First-principles data

We ran PBEsol on LuInOS in Cmme and found that its calculated VBM–CBM gap is 0.0 eV. When LaRu2SiP in I4mm is calculated with HSE06, the calculated VBM–CBM gap is 0.0 eV.